Computed values

## HfZrZnN [C2/m]
BEEF-vdW results
remark: doubtful: it includes the strain energy of another functional's geometry
formation energy referenced to the R-3m phases of Hf2ZnN and Zr2ZnN: -2.638 meV per atom